Computed values

According to r²SCAN+rVV10, the band of the bend of OH bonded to two Hf (the higher in wavenumber of 2 such; one mode per cell) at the reacting site before the step O-H* + AlEt3 → O-AlEt2* + C2H6 on hydroxylated monoclinic HfO2(-111), with 2.3 terminal OH and 2.3 bridging OH per nm² (1.3 nm² cell) (remark: such values missed their lab check in r2SCAN+rVV10) has an ω<sub>harm</sub> of 1088 1/cm and a harmonic freq. (deuterated, H → D) of 789 1/cm.
According to HSE06 ΔSCF on r²SCAN+rVV10 geometries, a surface In atom (bonded to 5 O; 1.5 Å below the adsorbate-free surface's top heavy atom) beside the adsorbed product of the step O-H* + AlCl3 → O-AlCl2* + HCl on OH-terminated bixbyite In<sub>2</sub>O<sub>3</sub>(111) with a bridging OH density of 3.4 nm⁻² (areal coverage of 0.56 per square nanometer) (remark: its lab check passed, but had no case like this; its calibration, in a metal, may not carry over; the product may have lower forms) has an In 3d5/2 binding energy (referenced to the vacuum level of the adsorbate-free surface, calibrated to one measured line) of 448.82 eV.
According to optB88-vdW//rev-vdW-DF2, Al/Ru-terminated RuAl(110) with adsorbed cyclo-C(CH<sub>2</sub>CH<sub>3</sub>)CH<sub>2</sub>CH<sub>2</sub>CH<sub>2</sub>CH<sub>2</sub> (remark: the same calculation in rev-vdW-DF2 missed its lab check; some starts fell apart, so it may be short-lived) has a formation energy relative to CH<sub>4</sub>(g) and H<sub>2</sub>(g) of 4.57 eV.
At the optB88-vdW on rev-vdW-DF2 geometries level, an ordered monolayer of the amine C8H19N (R-NH2 → RNH2*, R = octyl) on bare Nb(110) surface (Γ = 4.34 molecules nm⁻², 1/cell) (remark: this kind of calculation missed its lab check; such changes were mostly too negative; noisy by about 0.05 eV) shows a Φ<sub>coated</sub> − Φ<sub>uncoated</sub> of -2.58 eV.
According to HSE06-D3(BJ)//r²SCAN+rVV10, the etch step (*O)2SiF2 + HF(g) + NH3(g) → (*O)SiF3 + *OH + NH3(g) (HF breaking the Si-O back bond, with NH3 as the proton's relay) on SiO<sub>2</sub>(0001) (α-quartz) with a surface hydroxyl density of 9.7 nm⁻² in the form of geminal silanols (1.44 nm² surface cell) (remark: not checked against measurements; a better way to the gas may need less) has an E<sub>des</sub>(product) of 0.56 eV.
According to HSE06-D3(BJ)//r²SCAN+rVV10 with a ωB97M-V cluster correction, the etch step (*GeH)(*Si)2Si(OH) + HCl(g) → (*GeH)(*Si)2SiCl + H2O(g) (HCl replacing OH) on Si<sub>0.5</sub>Ge<sub>0.5</sub>(100) with coadsorbed OH (on every dimer Si) and H (on every dimer Ge) in an alternating-side pattern along the row (initial d(Si–O) = 1.66 Å, d(Si–Si) = 2.35 and 2.36 Å, d(Si–Ge) = 2.47 Å at the reacting Si, 1.66 Å bond cleaved, 1.22 nm² supercell) (remark: r2SCAN+rVV10 missed its lab check on barriers; one random arrangement of the alloy) has a barrier height ΔE‡ above the adsorbed pre-reaction complex of 0.79 eV, a transition state energy E<sub>TS</sub> referenced to the free reactants of 0.38 eV and a reverse activation barrier with respect to the adsorbed final state of 1.02 eV.
According to ωB97X-D3(BJ), the gas-phase protolysis Zn(C2H5)2 + H2O2 → Zn(C2H5)(OOH) + C2H6 has a d(Zn–O) of the new bond in the first product of 1.82 Å, a Mayer bond index for the Zn-O bond formed in the first product of 0.88, a Hirshfeld stockholder charge on the first product's zinc atom of 0.55 e, a length of the newly formed H–C bond in the second product of 1.10 Å and a Mayer bond order of the new H-C bond in the second product of 0.98.
At the r2SCAN level, MgF<sub>2</sub> in P4<sub>2</sub>/mnm, no. 136 (rutile-type, pulled along [100] with all other stress components at zero) shows a ρv² of the slowest elastic wave at 22.5% elongation of 14.3 GPa.